{"formula": "Mg4IrPtAl2", "sg": "P-6m2", "case": "Pd substituting for Pt, 1 in 4", "xc": "DFT (LDA)", "remark": "doubtful: it includes the strain energy of another functional's geometry", "substitution energy [eV]": 0.84}
{"formula": "Ta4ZnC2P", "sg": "P-6m2", "case": "Ga substituting for Zn, 1 in 4", "xc": "mBEEF", "remark": "doubtful: it includes the strain energy of another functional's geometry", "substitution energy [eV]": -0.65}
{"formula": "PtNi₃CuAl₃", "sg": "P4mm", "case": "Fe_Pt, 1 in 4", "xc": "r2SCAN+rVV10", "substitution energy [eV]": 1.55}
{"formula": "SiC", "sg": "P3m1", "case": "W substituting for Si (site 1 of 5), 1 in 20", "xc": "DFT-r2SCAN", "remark": "doubtful", "substitution energy [eV]": 4.67}
{"formula": "CuBC₄N₄", "sg": "P-43m", "case": "Sb_Cu, 1 in 4", "xc": "DFT-PBEsol", "remark": "doubtful: the cell isn't fully relaxed", "substitution energy [eV]": 3.15}
{"formula": "Zr6PdIn", "sg": "Pm-3", "case": "Pb substituting for In, 1 in 4", "xc": "r2SCAN+SOC", "substitution energy [eV]": 0.06}
{"formula": "Sc₂RhPd", "sg": "P4/mmm", "case": "Ni_Pd, 1 in 8", "xc": "DFT-HSE06", "substitution energy [eV]": 1.16}
{"formula": "KFeO2", "sg": "I-42d", "case": "Co substituting for Fe, 1 in 8", "xc": "r2SCAN+rVV10", "substitution energy [eV]": 1.30}
{"formula": "Ag₇Al", "sg": "Fm-3m", "case": "Tl_Al, 1 in 4", "xc": "DFT-r2SCAN", "substitution energy [eV]": 0.46}
{"formula": "Sc₈SnSb₅", "sg": "I-4", "case": "As_Sb (site 1 of 2), 1 in 10", "xc": "r2SCAN+SOC", "remark": "doubtful: it includes the strain energy of another functional's geometry", "substitution energy [eV]": -0.61}
{"formula": "NaFeH₃", "sg": "P6₃/mmc", "case": "Cr_Fe, 1 in 6", "xc": "MS-B86bl", "remark": "doubtful: it includes the strain energy of another functional's geometry", "substitution energy [eV]": -1.06}
{"formula": "K₆InTe₄Cl", "sg": "P6₃mc", "case": "I_Te (4-fold site), 1 in 8", "xc": "PET-OMat-S+D3(BJ) (machine-learned potential)", "substitution energy [eV]": -0.35}
{"formula": "Sb₂S₃", "sg": "P-1", "case": "Si_Sb (site 3 of 4), 1 in 16", "xc": "r2SCAN+rVV10", "remark": "doubtful: it includes the strain energy of another functional's geometry", "substitution energy [eV]": 0.32}
{"formula": "Sr₂FeGa₃", "sg": "P6₃/mmc", "case": "Mn_Fe, 1 in 6", "xc": "SevenNet-0 (machine-learned potential)", "remark": "not the ground state", "substitution energy [eV]": -0.12}
{"formula": "CaMg₃Al₈", "sg": "P3m1", "case": "Ge_Al (site 4 of 4), 1 in 24", "xc": "DFT-HSE06", "remark": "doubtful: it includes the strain energy of another functional's geometry", "substitution energy [eV]": 0.01}
{"formula": "SnSi2", "sg": "P2/m", "case": "As substituting for Si (site 2 of 4), 1 in 16", "xc": "DFT-r2SCAN", "substitution energy [eV]": 0.15}
{"formula": "GeSe2", "sg": "I-42d", "case": "Sn substituting for Ge, 1 in 10", "xc": "optB88-vdW", "remark": "doubtful: it includes the strain energy of another functional's geometry", "substitution energy [eV]": -0.17}
{"formula": "WC-type ZrTe", "case": "Se_Te, 1 in 18", "xc": "r2SCAN+D3(BJ)-ATM+SOC", "remark": "doubtful: it includes the strain energy of another functional's geometry", "substitution energy [eV]": -0.76}
{"formula": "RuIr₃", "sg": "I4/mmm", "case": "Pt_Ir (site 2 of 2), 1 in 24", "xc": "DFT-r2SCAN", "remark": "doubtful", "substitution energy [eV]": 0.30}
{"formula": "Sn₃Ge₅", "sg": "Fmm2", "case": "Si_Ge (site 2 of 3), 1 in 20", "xc": "DFT (LDA)", "substitution energy [eV]": 0.16}
{"formula": "BaVO₃Cl", "sg": "Pnma", "case": "F_O (2-fold site), 1 in 24", "xc": "DFT-r2SCAN", "substitution energy [eV]": -0.61}
{"formula": "Ti₂Si₂MoC₅", "sg": "P3m1", "case": "Hf_Ti (site 1 of 2), 1 in 8", "xc": "rMS-RPBEl", "remark": "doubtful: it includes the strain energy of another functional's geometry", "substitution energy [eV]": 0.07}
{"formula": "In₄Ga₄P₇As", "sg": "Cm", "case": "Cd_In (site 1 of 4), 1 in 12", "xc": "DFT-r2SCAN", "substitution energy [eV]": 1.11}
{"formula": "LaPtNiAl", "sg": "R3m", "case": "Fe substituting for Al, 1 in 8", "xc": "DFT-r2SCAN", "substitution energy [eV]": 1.54}